1. Cd<sub>3</sub>S<sub>2</sub>Se [#71], at 0.5 GPa: rSCAN calculated band gap 0.3 eV
2. SrGaH<sub>5</sub> [#216], at the lattice parameters of BaGaH<sub>5</sub>: HSE06+BSE refractive index at 589 nm with excitons 2.385